r2SCAN gives the (111) surface of A15 Nb3Si in Pm-3n a specific surface energy of 2.16 J/m^2. r2SCAN predicts that In3Na(211) in Pnma, no. 62 has a specific surface energy of 0.41 J/m^2. r2SCAN gives Al2SiO5(010) in Cmc21, no. 36 a specific surface energy of 1.52 J/m^2. r2SCAN predicts that Ta4Ba5O15(0001) in P-3m1, no. 164 has a specific surface energy of 0.69 J/m^2. r2SCAN predicts that Al2BeY2O7(201) in P-421m, no. 113 has a specific surface energy of 1.23 J/m^2. r2SCAN gives clinopyroxene NiCaGe2O6(010) a specific surface energy of 0.94 J/m^2. r2SCAN gives Ru3Ge7(110) in Im-3m, no. 229 a specific surface energy of 1.27 J/m^2. r2SCAN gives Mg2Si5N8(110) in Cc, no. 9 a specific surface energy of 2.11 J/m^2.